## ScTlGeS4 (space group P2_1)
HSE06 results
calculated smallest valence-to-conduction band separation at the same k-point: 2.60 eV
bandgap calculated with spin–orbit coupling (SOC): 2.55 eV

## MoVZn2RbO8 (space group R3)
HSE06 results
calculated smallest valence-to-conduction band separation at the same k-point: 4.80 eV

## FeCoMgO4 (space group Imma)
HSE06 results
calculated smallest valence-to-conduction band separation at the same k-point: 3.39 eV

## NaLi4CuAs2 (space group R3m)
r2SCAN results
calculated smallest valence-to-conduction band separation at the same k-point: 1.05 eV

## PbBaS2 (space group Amm2)
r²SCAN+rVV10 results
calculated smallest valence-to-conduction band separation at the same k-point: 2.44 eV

## Be2ZnS3 (space group Cc)
HSE06 results
calculated smallest valence-to-conduction band separation at the same k-point: 5.10 eV

## Ca12Al14O33 (C12A7) (space group P1)
HSE06 results
calculated smallest valence-to-conduction band separation at the same k-point: 4.26 eV
experiment: Ca12Al14O33 (I-43d): band gap = 7.0 eV (stoichiometric insulating C12A7, approximate)

## SrCuRhS3 (space group P-31m)
HSE06 results
calculated smallest valence-to-conduction band separation at the same k-point: 2.11 eV
bandgap calculated with spin–orbit coupling (SOC): 1.62 eV

## AgInSeS (space group I212121)
r²SCANh results
calculated smallest valence-to-conduction band separation at the same k-point: 1.25 eV
D_calc: 5.30 g/cm3
formation energy with respect to competing phases: 3 meV per atom

## As2S9 (space group C222_1)
HSE06 results
calculated smallest valence-to-conduction band separation at the same k-point: 2.82 eV

## NbF4 (niobium tetrafluoride) (space group I4/mmm)
HSE06 results
calculated smallest valence-to-conduction band separation at the same k-point: 2.65 eV
bandgap calculated with spin–orbit coupling (SOC): 2.43 eV

## PbF2 (lead(II) fluoride) (space group P4_2/mnm)
HSE06 results
calculated smallest valence-to-conduction band separation at the same k-point: 5.14 eV
bandgap calculated with spin–orbit coupling (SOC): 4.31 eV
D_calc: 6.53 g/cm3
formation energy with respect to competing phases: 57 meV per atom
experiment: PbF2 (cubic, Fm-3m): band gap = 5.0 eV; PbF2 (phase not stated): band gap = 5.8 eV (300 K), density = 8.24 g/cm³ (293 K, one of two values)

## PtSO4 (platinum(II) sulfate) (space group P4_2/m)
HSE06 results
calculated smallest valence-to-conduction band separation at the same k-point: 4.39 eV

## RhAlO3 (space group P6_3/mmc)
r2SCAN results
calculated smallest valence-to-conduction band separation at the same k-point: 2.34 eV

## SnMg3Li2P4 (space group I-42m)
HSEsol results
calculated smallest valence-to-conduction band separation at the same k-point: 2.19 eV
bandgap calculated with spin–orbit coupling (SOC): 2.17 eV
D_calc: 2.65 g/cm3
formation energy with respect to competing phases: 31 meV per atom

## PtMo2O8 (space group Pnnm)
HSE06 results
calculated smallest valence-to-conduction band separation at the same k-point: 3.59 eV
D_calc: 4.71 g/cm3
formation energy with respect to competing phases: 30 meV per atom